Computed values

rhombohedral La3Pt7Cu2 (R-3m) by r2SCAN → per-atom electron population of the occupied La(5d) states 2.1, band center ε_5d − EF of occupied La states -3.31 eV, per-atom electron population of the occupied La(4f) states 0.2, band center ε_4f − EF of occupied La states -2.51 eV, per-atom electron population of the occupied Pt(5d) states 9.0, band center ε_5d − EF of occupied Pt states -3.46 eV
tetragonal K3O(NO2) (I4cm) by r2SCAN → effective mass of holes in the a–b plane 9.1 m_0, hole eff. mass (c direction) 0.81 m_0
BaCeI2Br2 (C2/c) by r2SCAN+U → mean Bader basin volume V_Bader of Ba 28.1 Å^3, mean Bader basin volume V_Bader of Ce 23.7 Å^3, mean Bader basin volume V_Bader of I 49.2 Å^3, mean Bader basin volume V_Bader of Br 37.8 Å^3
orthorhombic MnIr3 (Pmm2) by r2SCAN → density of states at the Fermi energy 0.70 per eV per atom
monoclinic Sr3Ca2YTe6 (C2/m) by r2SCAN+rVV10 → resistivity–mean free path product along the worst axis 66.3 ×10⁻¹⁶ Ω m²
monoclinic C4H8CaO10P2 (P2/c) by r2SCAN+rVV10 shifted to the HSE06 gap → E_onset (direct absorption, α = 1/μm) 7.27 eV, calculated absorption onset relative to the band gap 0.31 eV, E_onset (direct absorption, α = 10/μm) 7.34 eV, absorption coefficient at 589 nm from direct transitions 0.00 per μm, maximum theoretical PV efficiency for a 0.5-micrometer-thick absorber (direct absorption only) 0.0 %
cubic TiNi4Zn (F-43m) by r2SCAN → unscreened plasma frequency 2.98 eV, Fermi velocity vF (rms) 2.47 ×10⁵ m/s, ρλ 14.5 ×10⁻¹⁶ Ω m²
Cu2Au8Zn (C2/m) by r2SCAN → C_abs/V of a small sphere in water (400–700 nm) 31 μm²/μm³, C_abs/V of a small sphere in water (700–1350 nm) 1.3 μm²/μm³
ZrPt5 (Cmmm) by r2SCAN → real relative permittivity (n² − k²) at 633 nm 5.7, Im(ε) at 633 nm 29
orthorhombic RbPb2F7 (Cmmm) by r2SCAN → wavelength of the reflectance dip 520 nm, reflectance at the dip 2 %
monoclinic Bi3Sb2Te2 (C2/m) by r2SCAN+rVV10 → C44 8.6 GPa, C55 9.3 GPa, C66 26.4 GPa, C15 -1.6 GPa, C25 1.2 GPa, C35 0.7 GPa
monoclinic La2Ir2Ge (C2/c) by r2SCAN → mean Bader effective charge QB of La 1.43 e, mean Bader effective charge QB of Ir -1.28 e, mean Bader effective charge QB of Ge -0.30 e